Computed values

With PBEsol on HSE06 geometries, we obtain for an Al_{i} center in diamond cubic Si (charge +2, spin 1/2, about Td symmetry, nucleus: Si with 4 Si at 2.35 to 2.36 Å, 4.54 Å from the atom with the most spin, mean of 12 alike) (remark: another electronic state than HSE06's; not a gapped ground state in this method) a spin-up minus spin-down electron count in the atom's Voronoi cell of 0.004 electrons.